| Formula | Space group | Case | Theory | Remark | Result |
|---|---|---|---|---|---|
| PtTe | R-3m | -1.6% biaxial strain in the (0001) plane | rVV10 | - | density of states N(E) averaged over approximately E_F ± 0.2 eV 0.508 states/eV per atom; mean Fermi velocity ⟨v_F⟩ 7.360 10⁵ m/s; E(ε) − E(0) 5.199 meV atom⁻¹; half-trace of the in-plane stress tensor (compression negative) -2.123 GPa |
| Sr3Ga2SnSi | Imm2, no. 44 | under +2.25% shear between [001] and [100] | LDA | - | density of states N(E) averaged over approximately E_F ± 0.2 eV 0.316 states/eV per atom |
| scandium monotelluride (ScTe) | P63/mmc, no. 194 | -0.8% equibiaxial strain in (0001) | PBEsol | - | density of states N(E) averaged over approximately E_F ± 0.2 eV 0.551 states/eV per atom; E(ε) − E(0) 0.700 meV atom⁻¹; half-trace of the in-plane stress tensor (compression negative) -0.637 GPa |
| YScC | P2/m, no. 10 | - | r2SCAN | - | density of states N(E) averaged over approximately E_F ± 0.2 eV 0.763 states/eV per atom |
| TaRuNiAl | F-43m | - | PBEsol | doubtful: the average over energy may be far from the value at the Fermi level itself, and can even change the other way | density of states N(E) averaged over approximately E_F ± 0.2 eV 0.820 states/eV per atom |
| B2NSb | R3m | - | PBEsol | - | density of states N(E) averaged over approximately E_F ± 0.2 eV 0.159 states/eV per atom |
| Pd3Al | Pm-3m, no. 221 | lattice fixed to that of Pd3In | PBEsol+SOC | - | density of states N(E) averaged over approximately E_F ± 0.2 eV 0.876 states/eV per atom; mean Fermi velocity ⟨v_F⟩ 3.147 10⁵ m/s |
| AlB2-type BaGa2 | - | - | PBEsol | - | density of states N(E) averaged over approximately E_F ± 0.2 eV 0.680 states/eV per atom; mean Fermi velocity ⟨v_F⟩ 2.837 10⁵ m/s; intraband plasma frequency ω_p (isotropic average) 2.795 eV; in-plane Drude plasma frequency 3.126 eV; Drude ħω_p (c-axis component) 1.972 eV; product of resistivity and electron mean free path, averaged over directions 24.88 10⁻¹⁶ Ω m² |
| AgGaSn | Fmmm, no. 69 | - | r2SCAN | - | density of states N(E) averaged over approximately E_F ± 0.2 eV 0.380 states/eV per atom; intraband plasma frequency ω_p (isotropic average) 7.187 eV; product of resistivity and electron mean free path, averaged over directions 10.55 10⁻¹⁶ Ω m² |
| Cu2AlSi | Fm-3m, no. 225 | - | r2SCAN | doubtful | density of states N(E) averaged over approximately E_F ± 0.2 eV 0.456 states/eV per atom; mean Fermi velocity ⟨v_F⟩ 9.379 10⁵ m/s |
| TaMo8 | I4/mmm | at 1.5 GPa | LAK | - | density of states N(E) averaged over approximately E_F ± 0.2 eV 0.461 states/eV per atom |
| Ag4IrCu | I422, no. 97 | lattice fixed to that of Mg4IrCu | PBEsol | - | density of states N(E) averaged over approximately E_F ± 0.2 eV 0.540 states/eV per atom; intraband plasma frequency ω_p (isotropic average) 3.314 eV; in-plane Drude plasma frequency 3.236 eV; Drude ħω_p (c-axis component) 3.464 eV; product of resistivity and electron mean free path, averaged over directions 20.70 10⁻¹⁶ Ω m²; ρλ perpendicular to the c-axis 21.54 10⁻¹⁶ Ω m² |
| ScAu5 | F-43m, no. 216 | lattice fixed to that of YAu5 | MS1 | - | density of states N(E) averaged over approximately E_F ± 0.2 eV 0.556 states/eV per atom |
| Sn3Si2 | Imm2 | - | LDA | - | density of states N(E) averaged over approximately E_F ± 0.2 eV 0.076 states/eV per atom |
| Sr2Pt2Al | Immm, no. 71 | lattice fixed to that of Sr2Pt2Sn | PBEsol | - | density of states N(E) averaged over approximately E_F ± 0.2 eV 0.465 states/eV per atom; intraband plasma frequency ω_p (isotropic average) 4.100 eV; product of resistivity and electron mean free path, averaged over directions 18.89 10⁻¹⁶ Ω m² |
| GaAs | I4mm | - | HISS | - | density of states N(E) averaged over approximately E_F ± 0.2 eV 0.312 states/eV per atom; mean Fermi velocity ⟨v_F⟩ 9.906 10⁵ m/s |
| Ca2HgNSb | P4/mmm, no. 123 | - | HSE06 | - | density of states N(E) averaged over approximately E_F ± 0.2 eV 0.174 states/eV per atom |
| MnFe2 | Cmcm, no. 63 | +1.2% equibiaxial strain in (100) | r2SCAN | - | density of states N(E) averaged over approximately E_F ± 0.2 eV 1.171 states/eV per atom; E(ε) − E(0) 5.734 meV atom⁻¹; half-trace of the in-plane stress tensor (compression negative) 7.311 GPa |
| TaPt | P4/nmm, no. 129 | +3% equibiaxial strain in (100) | HSE06 | - | density of states N(E) averaged over approximately E_F ± 0.2 eV 0.331 states/eV per atom; mean Fermi velocity ⟨v_F⟩ 7.499 10⁵ m/s; E(ε) − E(0) 20.06 meV atom⁻¹; half-trace of the in-plane stress tensor (compression negative) 6.515 GPa |
| Ir3Rh | Pm-3m, no. 221 | - | rSCAN | - | density of states N(E) averaged over approximately E_F ± 0.2 eV 1.021 states/eV per atom |
| WMoSiGe3 | Cm | +1% uniaxial strain along [100], other dimensions held | r2SCAN | - | density of states N(E) averaged over approximately E_F ± 0.2 eV 0.153 states/eV per atom; E(ε) − E(0) 1.925 meV atom⁻¹; uniaxial normal stress (compression negative) 4.079 GPa |
| RhCuAl2 | P63mc, no. 186 | - | HSE12s | - | density of states N(E) averaged over approximately E_F ± 0.2 eV 0.338 states/eV per atom |
| TiMoCAs | P-6m2, no. 187 | - | rVV10 | - | density of states N(E) averaged over approximately E_F ± 0.2 eV 0.445 states/eV per atom |
| TaW3Ag2 | Cmmm, no. 65 | - | rVV10 | - | density of states N(E) averaged over approximately E_F ± 0.2 eV 0.638 states/eV per atom |